Computed values

Within HSE06, monoclinic Al3InGa2As2P4 (C2) is found to have a heat of formation of -0.6 eV per atom.

Zr3SiO (Cmcm) was studied in HSE06, where its heat of formation equals -1.6 eV per atom.

Within mBEEF, Hf3TiPd2 (P4mm) is found to have a heat of formation of -0.6 eV per atom.

tetragonal WVSi2 (P4mm) was studied in AM05, where its heat of formation equals -0.5 eV per atom.

Within MACE-MPA-0 (machine-learned potential), hexagonal ZrTa2SiC2 (P63mc) is found to have a heat of formation of -0.7 eV per atom.

rhombohedral Ta2Mn3Be (R-3m) was studied in LDA (remark: doubtful: it includes the strain energy of another functional's geometry), where its heat of formation equals -0.3 eV per atom.

trigonal Cu2GaAlO4 (P-3m1) was studied in r2SCAN+D4 (remark: doubtful: it includes the strain energy of another functional's geometry), where its heat of formation equals -2.0 eV per atom.

Within SG4, MoWSi2C4 (P3m1) is found to have a heat of formation of 0.2 eV per atom.

Within MACE-MPA-0 (machine-learned potential), DyIrSi3 (I4mm) is found to have a heat of formation of -0.8 eV per atom.

Within r2SCAN+rVV10, scheelite lutetium orthoniobate is found to have a heat of formation of -3.5 eV per atom.

Within optB88-vdW, I-Cu2WS4 (I-42m) is found to have a heat of formation of -0.6 eV per atom.

InAl2PAs2 (Cm) was studied in LDA (remark: doubtful: it includes the strain energy of another functional's geometry), where its heat of formation equals -0.4 eV per atom.

trigonal CuInSe2 (copper indium selenide) (P3m1) was studied in LDA, where its heat of formation equals -0.3 eV per atom. In experiments on CuInSe2 (I-42d), the formation enthalpy is -200 kJ/mol.

Within AM05, trigonal PtIrNi2Si2 (P3m1) (remark: doubtful: it relaxed to a cell whose proportions differ from the given one's by over 8%) is found to have a heat of formation of -0.5 eV per atom.

tetragonal ZrHfNi2Ge4 (P4mm) was studied in HSE06, where its heat of formation equals -0.6 eV per atom.

tetragonal Ti4Cu (I4/m) was studied in AM05 (remark: doubtful: it includes the strain energy of another functional's geometry), where its heat of formation equals 0.0 eV per atom.

Within PBEsol, tetragonal MgCdHgS3 (P-4m2) is found to have a heat of formation of -0.8 eV per atom.

Within LDA, tetragonal Li2ZnGeS4 (I-42m) is found to have a heat of formation of -1.0 eV per atom.

Within PET-MAD-S 1.6 (machine-learned potential), triclinic Cu2GaBTe3Se (P1) is found to have a heat of formation of -0.2 eV per atom.

TiMoIr3Co3 (P-4m2) was studied in SevenNet-0 (machine-learned potential), where its heat of formation equals -0.3 eV per atom.

orthorhombic ordered Mg0.75Zn0.25O (Pmmm) was studied in r2SCAN, where its heat of formation equals -2.7 eV per atom.

Ge2Nb2O7 (C2/m) was studied in r2SCAN, where its heat of formation equals -2.2 eV per atom.

Within vdW-DF2, brownmillerite barium indium oxide (remark: doubtful: it includes the strain energy of another functional's geometry) is found to have a heat of formation of -2.3 eV per atom.

Zr2HfGa5 (I4mm) was studied in LDA, where its heat of formation equals -0.5 eV per atom.